- triclinic Cr<sub>5</sub>P<sub>4</sub>O<sub>16</sub> [P-1, No. 2]: r2SCAN+U shifted to the HSE06 gap static refractive index n(0) 1.76, high-frequency dielectric constant 3.11, optical constant n at 589 nm 1.80, optical anisotropy Δn in the long-wavelength limit 0.059, birefringence at 589 nm 0.080, reciprocal dispersive power 18